Simulation summary

Task: estimate the r²SCAN ΔSCF on r²SCAN+rVV10 geometries result for a surface O atom (bonded to Si, and to Si of the adsorbate; 0.4 Å below the adsorbate-free surface's top heavy atom) beside the adsorbed product of the step O-H* + Si2H6 → O-SiH3* + SiH4 on amorphous SiO2 bearing 4.1 OH groups per square nanometer (adsorbed at a surface density of 0.69 × 10¹⁴ per cm²) (remark: its lab check passed, but had no case like this; one small patch, and a learned potential made the glass; the surface is metastable, as it has a lower form; the product may have lower forms).
Answer: core-level O 1s binding energy (from the vacuum level of the adsorbate-free surface, calibrated to one measured line) 538.08 eV, core-level O 1s binding-energy shift (relative to the substrate's own line) -0.13 eV, initial-state part of the O 1s shift (relative to the substrate's own line) -0.29 eV and final-state (screening) part of the O 1s shift (relative to the substrate's own line) 0.16 eV